According to r2SCAN, SnSc4C2As in P-6m2 has a mean imaginary dielectric constant ε₂ due to interband transitions at wavelengths of 800 to 2500 nm of 8.7.
At the r2SCAN+rVV10 level, Rh2Y6Te3S in C2/m shows a mean imaginary dielectric constant ε₂ due to interband transitions at wavelengths of 800 to 2500 nm of 16.
According to r2SCAN+rVV10, Mo6CuSe6 in C2/m has a mean imaginary dielectric constant ε₂ due to interband transitions at wavelengths of 800 to 2500 nm of 4.4.
At the r2SCAN level, Ag5Zn4 in I4/mmm shows a mean imaginary dielectric constant ε₂ due to interband transitions at wavelengths of 800 to 2500 nm of 29.
According to r2SCAN, SnZnAu14 in P4/mmm has a mean imaginary dielectric constant ε₂ due to interband transitions at wavelengths of 800 to 2500 nm of 32.
According to r2SCAN, Sc4AsTeSe2 in P2/m has a mean imaginary dielectric constant ε₂ due to interband transitions at wavelengths of 800 to 2500 nm of 11.
At the r2SCAN level, Sc2GeSe in R-3m shows a mean imaginary dielectric constant ε₂ due to interband transitions at wavelengths of 800 to 2500 nm of 15.
According to r2SCAN, Pd6La2As in C2/m has a mean imaginary dielectric constant ε₂ due to interband transitions at wavelengths of 800 to 2500 nm of 30.
At the r2SCAN level, ordered Hf0.5Ti0.5B2 in P6/mmm shows a mean imaginary dielectric constant ε₂ due to interband transitions at wavelengths of 800 to 2500 nm of 32.
According to r2SCAN, Y3Ca3Si4 in Amm2 has a mean imaginary dielectric constant ε₂ due to interband transitions at wavelengths of 800 to 2500 nm of 15.
At the r2SCAN level, Sc2Mg2Zn15 in R-3m shows a mean imaginary dielectric constant ε₂ due to interband transitions at wavelengths of 800 to 2500 nm of 47.
According to r2SCAN, In2Pd9Ti in P4/mmm has a mean imaginary dielectric constant ε₂ due to interband transitions at wavelengths of 800 to 2500 nm of 43.
At the r2SCAN+rVV10 level, Sc2BaP2 in I4/mmm shows a mean imaginary dielectric constant ε₂ due to interband transitions at wavelengths of 800 to 2500 nm of 13.
At the r2SCAN+rVV10 level, IrLa4Se2S in P2/m shows a mean imaginary dielectric constant ε₂ due to interband transitions at wavelengths of 800 to 2500 nm of 12.
At the r2SCAN level, Ni2Ca2Ge2N in C2/m shows a mean imaginary dielectric constant ε₂ due to interband transitions at wavelengths of 800 to 2500 nm of 26.
According to r2SCAN, TiLa3P5 in P6_3/mcm has a mean imaginary dielectric constant ε₂ due to interband transitions at wavelengths of 800 to 2500 nm of 13.
At the r2SCAN level, Y2NiIrSi4 in Amm2 shows a mean imaginary dielectric constant ε₂ due to interband transitions at wavelengths of 800 to 2500 nm of 30.
According to r2SCAN+rVV10, RbRhAs in P4/nmm has a mean imaginary dielectric constant ε₂ due to interband transitions at wavelengths of 800 to 2500 nm of 12.
According to r2SCAN+rVV10, BiPd2Cs in Pmmn has a mean imaginary dielectric constant ε₂ due to interband transitions at wavelengths of 800 to 2500 nm of 7.2.
According to r2SCAN, Sn4Ga3CuSr2 in P-4m2 has a mean imaginary dielectric constant ε₂ due to interband transitions at wavelengths of 800 to 2500 nm of 21.
According to r2SCAN, AlAuV2 in P4/mmm has a mean imaginary dielectric constant ε₂ due to interband transitions at wavelengths of 800 to 2500 nm of 21.
At the r2SCAN level, WHfSi in Pnma shows a mean imaginary dielectric constant ε₂ due to interband transitions at wavelengths of 800 to 2500 nm of 35.
According to r2SCAN+rVV10, Zr2GaTe in Cmcm has a mean imaginary dielectric constant ε₂ due to interband transitions at wavelengths of 800 to 2500 nm of 21.
At the r2SCAN level, Al2GaBa2 in C2/m shows a mean imaginary dielectric constant ε₂ due to interband transitions at wavelengths of 800 to 2500 nm of 22.